{"formula": "(0 1 0) orthorhombic PdPt₃Ge₂ surface", "sg": "Pmc2₁", "case": "15.2-Å-thick slab", "xc": "r2SCAN", "work function [eV]": 4.92}